DFT results

[r2SCAN] AlTi2C MAX phase (P63/mmc): single-axis rms displacement u_rms (Ti, 298 K) = 0.055 Å, single-axis rms displacement u_rms (Al, 298 K) = 0.086 Å, single-axis rms displacement u_rms (C, 298 K) = 0.061 Å